Simulation summary

## Th2N2Te in I4/mmm
r²SCANh, of the electrons alone, at long wavelengths results
birefringence Δn: 0.209
refractive index: 2.836